{"compound": "bare Ru(0001)", "system": "reaction WF6 → WF5* + F* (dissociative adsorption), 1.01 nm² cell", "method": "RPBE//r2SCAN+rVV10", "remark": "not checked against measurements", "reactant adsorption energy (negative if bound) [eV]": 0.94, "reaction energy relative to the separated reactants [eV]": 0.89, "E(product, best site found) − E(separated reactants) [eV]": 0.73}
{"compound": "a free-standing (010) film of 6 cation layers cut from polar orthorhombic (Pca21) HfO2", "system": "polar axis c, with 1 HF taken up on each face per 26 Å² cell", "method": "r2SCAN+rVV10", "remark": "not checked against measurements", "surface stress component parallel to the 5.04 Å lattice vector (positive = tensile) [N/m]": -2.84, "diagonal component of the surface stress tensor perpendicular to the 5.04 Å lattice vector (tension taken as positive) [N/m]": 0.59, "shear surface stress abs(f12) (axis 1 along the 5.04 Å lattice vector) [N/m]": 0.01}
{"compound": "dissociation of adsorbed IrF into adsorbed Ir and F on Ir(211) with 16.4 preadsorbed B atoms per nm²", "system": "1.09 nm² cell", "method": "rev-vdW-DF2", "remark": "the saddle has no imaginary mode on a rigid slab; the surface itself rearranges", "transition-state Ir–F bond length for the bond being broken [Å]": 2.45, "q_Bader(ads) at the TS [e]": -1.22, "zero-point energy correction to the forward activation energy [eV]": 0.01}
{"compound": "C40 TaSi2", "space_group": "P6_222", "system": "(10-11) top surface, current in that plane and perpendicular to [-12-10], single crystal with fully diffuse surfaces", "method": "r2SCAN + a Boltzmann size-effect model", "remark": "not checked against measurements; its bulk resistivity comes from a calculation that missed its lab check", "film resistivity ρ at t = 5 nm, T = 295 K [μΩ cm]": 57.9, "film resistivity ρ at t = 10 nm, T = 295 K [μΩ cm]": 42.0, "film resistivity ρ at t = 20 nm, T = 295 K [μΩ cm]": 33.4}
{"compound": "non-crystalline SiO2 with 4.1 surface OH groups per square nanometer", "system": "reaction W(CO)6 → W(CO)5* + CO at a full inhibitor layer of (dimethylamino)trimethylsilane (bound by SiMe3(NMe2) + H* → SiC3H9* + C2H7N; 2.8 per nm²), 1.45 nm² cell", "method": "r2SCAN+rVV10", "remark": "an unconfirmed saddle; one patch of a glass that a learned potential made; the slab has a lower form", "qB(reacting O, TS) from Bader charge analysis [e]": -1.68, "qB(reacting W, TS) from Bader charge analysis [e]": 1.56, "qB(reacting C, TS) from Bader charge analysis [e]": 1.20}
{"compound": "rutile TiO2", "system": "(110) film clamped to the lattice of RuO2, space group Cmm2, the ideal rutile cell's axes a ≤ b", "method": "PBEsol on r2SCAN+rVV10 geometries", "remark": "not checked against measurements", "mean Born dynamical charge of titanium in the a direction [e]": 6.39, "site-averaged b-axis Born effective charge of titanium [e]": 6.39, "site-averaged BEC of Ti along c [e]": 6.74, "mean Born dynamical charge of oxygen in the a direction [e]": -3.19, "site-averaged b-axis Born effective charge of oxygen [e]": -3.19, "site-averaged BEC of O along c [e]": -3.37}
{"compound": "gas-phase reaction SiH3(CH2Ph) → SiH2 + toluene", "method": "ωB97M-V//PBE0-D3(BJ)", "molar enthalpy of reaction, Δ_rH_m, at 298 K [kJ mol⁻¹]": 223.0, "free energy change ΔG for the reaction at 298 K, 1 bar [kJ mol⁻¹]": 173, "free energy change ΔG for the reaction at 500 K, 1 bar [kJ mol⁻¹]": 139, "free energy change ΔG for the reaction at 700 K, 1 bar [kJ mol⁻¹]": 106}
{"compound": "plasma-free (thermal) ALD of Mo on Mo(110) (pulse order: CpMo(CO)2(π-allyl), O2, H2)", "system": "doses: 10 Pa for 2 s then 100 Pa for 10 s then 100 Pa for 10 s, with 5 s purges", "method": "a mean-field microkinetic model on r2SCAN+rVV10//rev-vdW-DF2 (worse than guessing on published processes)", "remark": "this model missed its lab check; the precursor already loosens a ligand as it lands; the model has no sink for the precursor's carbon, so any that stays limits growth; saturation is unsure, as dense layers rebuild the surface", "lower bound of the atomic layer deposition temperature window, scanned over 50–400 °C [°C]": 400}
{"compound": "amorphous In-Zn oxide (In:Zn = 1:3)", "system": "Zn atom (bonded to 4 O at 1.89 to 2.05 Å), defect-free, quenched sample 4", "method": "r2SCAN with semicore states", "remark": "such values missed their lab check; a learned potential made the glass", "⁶⁷Zn quadrupole coupling C_Q (eQV_zz/h) [MHz]": 23.2}
{"compound": "non-crystalline Al2O3 with 7.2 surface OH groups per square nanometer", "system": "Mo(CO)6 adsorbed on a full inhibitor layer of bis(dimethylamino)dimethylsilane (bound by SiMe2(NMe2)2 + H* → SiC4H12N* + C2H7N; 1.8 per nm²), less one molecule per cell,, 1.11 nm² cell, gas at 10 Pa", "method": "transition-state theory on ωB97M-V//r2SCAN+rVV10", "remark": "not checked against measurements; one patch of a glass that a learned potential made; the slab has a lower form; with estimated vibrations", "log10 of the equilibrium fractional coverage by the intact molecule at 250 °C, ignoring reactions": -5.3}
{"compound": "the reaction SiCl3CH3* → CH3* + SiCl3* on Cu(111)", "method": "optB88-vdW//rev-vdW-DF2", "remark": "the same calculation in rev-vdW-DF2 missed its lab check; a lower path, on which other bonds change too, may exist; only an estimate, as no saddle converged; further bonds break past the saddle", "activation energy (Ea) relative to the adsorbed reactant state [eV]": 1.67, "apparent activation energy relative to the gas-phase reactant [eV]": 1.14}
{"compound": "amorphous multicomponent oxide with In, Ga and Zn cations in a mole ratio of 10:1:1", "system": "O atom (neighbours In at 2.07 Å (which has 5 O), In at 2.12 Å (5 O), In at 2.16 Å (5 O); 2.6 Å from the defect) at an O vacancy (charge +2; the missing O was bonded to 3 In and 1 Zn; nearest metals Zn at 2.3 Å, In at 2.3 Å, In at 2.4 Å, In at 2.7 Å and Zn at 3.1 Å)", "method": "HSE06 ΔSCF on r2SCAN geometries", "remark": "not checked against measurements; a learned potential made the glass; without the cell's charged background, about 0.2 eV higher per unit of positive charge", "core-electron binding energy shift ΔCEBE of O 1s from the O mean in the defect-free film [eV]": 0.43}
{"compound": "gas-phase dissociation InMe2(OMe)⁺ → InMe2⁺ + OCH3", "method": "ωB97M-V//ωB97X-D3(BJ)", "remark": "not checked against measurements", "reaction energy for dissociation at 0 K [eV]": 0.93}
{"compound": "P21/c HfO2 co-doped with 3.12% La and 3.12% Sc on the cation sublattice, charge-compensated by vacancies on 1.56% of O sites", "system": "stress-free, one quasi-random Hf30LaScO63 cell", "method": "r2SCAN+rVV10", "effective coordination number (ECN) of La": 5.7, "mean bond length at La sites [Å]": 2.357, "effective coordination number (ECN) of Hf": 6.6, "mean bond length at Hf sites [Å]": 2.123, "effective coordination number (ECN) of Sc": 6.6, "mean bond length at Sc sites [Å]": 2.153}
{"compound": "Si–O bond cleavage in SiH3-OH by HF with H3O⁺ in aqueous solution", "system": "3 further explicit waters, etchant at 1 mol/L, its parts already together, associative path", "method": "PBE0-D3(BJ)/SMD//B3LYP-D4", "remark": "this method missed its lab check", "ΔG‡ at 25 °C (maximum rise in G from the reactants or any prior minimum) [kJ mol⁻¹]": 45.6, "per-bond log10 TST rate (rate in s⁻¹) for 1 M preassociated etchant at T = 25 °C": 4.8}
{"compound": "Hf0.5Zr0.5O2:Lu (Pca2₁, 18.8% cation-site substitution, 4.69% of O sites vacant for charge balance)", "system": "stress-free, one quasi-random Hf13Zr13Lu6O61 cell", "method": "r2SCAN+rVV10", "remark": "not checked against measurements; the polar phase is strongly distorted", "a-axis lattice parameter [Å]": 5.236, "cell parameter b [Å]": 5.079, "c-axis length [Å]": 5.119}
{"compound": "TaN", "space_group": "Fm-3m", "system": "random substitution of nitrogen by carbon, 2.9 per 100 lattice sites, or 6% of the N sites", "method": "GGA-PBEsol", "remark": "the perfect host distorts too", "mass density [g cm⁻³]": 15.4, "relative volume difference from the pristine crystal with the same number of sites (uncertain by 0.5 percentage points or more) [%]": 0.4}
{"compound": "H-saturated Si(100)-2×1 (two H per dimer, one on each Si)", "system": "band of the antisymmetric C-H stretch of CH3 bonded to C (2 modes per cell) at the reacting site after the step Si-H* + Si(nPr)Cl3 → Si-Si(nPr)Cl2* + HCl, 1.2 nm² cell", "method": "r2SCAN+rVV10", "remark": "the product may have lower forms", "average length of the stretching bonds [Å]": 1.094, "Cartesian interatomic force constant along the bond [eV/Å²]": 29.7}
{"compound": "cleavage by aqueous OH⁻ of the P–O bond in the PSG cluster model PO(OH)2-OSi(OH)3", "system": "3 further explicit waters, etchant at 1 mol/L, direct path with no adduct", "method": "ωB97M-V/C-PCM//B3LYP-D4", "remark": "this method missed its lab check", "Gibbs free energy of the reactant complex relative to the separated reactants at 25 °C [kJ mol⁻¹]": -97.3, "Gibbs energy of the transition state relative to the separated reactants (P-O forms, P-O breaks and H transfer, 25 °C) [kJ/mol]": 30.8, "G_rel of the product complex (25 °C, reference: infinitely separated reactants) [kJ mol⁻¹]": -96.2}
{"compound": "isolated neutral K–Br diatomic system", "system": "lowest electronic state found, classical scattering by the repulsive part of the potential, by centre-of-mass energy", "method": "scalar-relativistic r2SCAN", "remark": "not checked against measurements", "momentum-transfer cross section at 100 eV [Å²]": 4.23, "momentum-transfer cross section at 300 eV [Å²]": 2.44, "momentum-transfer cross section at 1000 eV [Å²]": 1.17, "momentum-transfer cross section at 3000 eV [Å²]": 0.566}
{"compound": "B-doped zinc-blende GaN (2.08% of cations replaced)", "system": "stress-free, one quasi-random Ga47BN48 cell", "method": "GGA-PBEsol", "remark": "not checked against measurements", "a-axis lattice parameter [Å]": 4.479}
{"compound": "isolated neutral Be–Tl diatomic system", "system": "lowest electronic state found, classical scattering by the repulsive part of the potential, by centre-of-mass energy", "method": "scalar-relativistic PBE0", "remark": "not checked against measurements", "momentum-transfer cross section at 100 eV [Å²]": 2.68, "momentum-transfer cross section at 300 eV [Å²]": 1.50, "momentum-transfer cross section at 1000 eV [Å²]": 0.685, "momentum-transfer cross section at 3000 eV [Å²]": 0.299}
{"compound": "Al8Mo3", "space_group": "C2/m", "system": "(010) top surface, current along [100], single crystal with fully diffuse surfaces", "method": "r2SCAN + a Boltzmann size-effect model", "remark": "not checked against measurements; its bulk resistivity comes from a calculation that missed its lab check; it has a gap in HSE06, so may be no metal", "resistivity of a 5 nm wide square wire at 295 K [μΩ cm]": 995, "resistivity of a 10 nm wide square wire at 295 K [μΩ cm]": 619, "resistivity of a 20 nm wide square wire at 295 K [μΩ cm]": 414}
{"compound": "*CH3CHC + *O → *CH2CHC + *OH on Co(0001)", "method": "optB88-vdW//rev-vdW-DF2", "remark": "the same calculation in rev-vdW-DF2 missed its lab check", "E_act vs. separately adsorbed reactants [eV]": 1.06}
{"compound": "transition state of the gas-phase reaction Si(CH3)2(N(CH3)2)2 + cyclo[NHSiH2NHSiH2] → Si(CH3)2(N(CH3)2)(cyclo[NSiH2NHSiH2]) + HN(CH3)2", "system": "singlet path; second reactant: a molecular model of a silazane ring of two Si; surface modeled: silicon nitride", "method": "ωB97X-D3(BJ)", "length of the developing hydrogen–nitrogen bond [Å]": 1.07, "BO_Mayer(H–N) of the forming bond": 0.78}
{"compound": "clean Si(001)-(2×1) surface with one Ge substituted just below the reaction site", "system": "reaction SiH4(g) → SiH3* + H* (dissociative adsorption) at the two atoms of one dimer (bare Si and bare Si), 2.36 nm² cell", "method": "transition-state theory on r2SCAN+rVV10", "remark": "this method missed its lab check on barriers", "log10 of the rate constant in s⁻¹ from the adsorbed state at 800 °C": 11.0, "log10 of the rate constant in s⁻¹ from the adsorbed state at 1000 °C": 11.1}
{"compound": "gas-phase dissociative ionization e⁻ + SnCl4(NCMe) → SnCl3(NCMe) + Cl⁺ + 2 e⁻", "system": "NCMe: acetonitrile", "method": "B2GP-PLYP-D3(BJ)//ωB97X-D3(BJ)", "remark": "not checked against measurements", "thermochemical threshold Eth(0 K) [eV]": 16.29}
{"compound": "gaseous CH3CH(CH3)NCHCHNH", "system": "10 Pa in 100 Pa of N2", "method": "unimolecular rate theory on ωB97M(2)//PBE0-D3(BJ)", "remark": "the same calculation in ωB97M-V missed its lab check on main-group rates; faster routes may be missing", "upper-limit log10 k_tot (k_tot in s⁻¹), single-step unimolecular dissociation, all channels, 100 °C": -24.2, "upper-limit log10 k_tot (k_tot in s⁻¹), single-step unimolecular dissociation, all channels, 200 °C": -15.0, "upper-limit log10 k_tot (k_tot in s⁻¹), single-step unimolecular dissociation, all channels, 300 °C": -8.9, "upper-limit log10 k_tot (k_tot in s⁻¹), single-step unimolecular dissociation, all channels, 400 °C": -4.7, "T(k_tot,upper = 0.01 s⁻¹) for one-step unimolecular decomposition [°C]": 480}
{"compound": "beta-Si3N4", "system": "boron dopant on a silicon site next to a phosphorus dopant on a silicon site (BSi–PSi), charge -1, spin 1/2, about C1 symmetry, nucleus: Si with 4 N at 1.72 to 1.74 Å, 3.15 Å from the atom with the most spin", "method": "DD-PBE0 on HSE06 geometries", "remark": "this charge is never the stable one", "local spin population from Voronoi analysis [electrons]": 0.027}
{"compound": "the reaction CH2CHCH* → CHCHCH* + H* on Al-terminated θ-CuAl2(001)", "method": "r2SCAN+rVV10//rev-vdW-DF2", "remark": "not checked against measurements", "energy change of the surface reaction, each species adsorbed on its own [eV]": 0.50}
{"compound": "Cd-substituted wurtzite ZnO (8.33% cation-site substitution)", "system": "stress-free, one quasi-random Zn44Cd4O48 cell", "method": "r2SCAN+rVV10", "volume per cation [Å³]": 24.03, "c-to-a ratio": 1.607, "mean wurtzite internal parameter u": 0.3804}
{"compound": "amorphous multicomponent oxide with In, Ga and Zn cations in a mole ratio of 1:3:2", "system": "O atom (bonded to 2 Ga and 1 Zn at 1.86 to 1.90 Å), defect-free, quenched sample 3", "method": "LAK on r2SCAN geometries", "remark": "such values missed their lab check; a learned potential made the glass", "C_Q(¹⁷O) [MHz]": 5.75}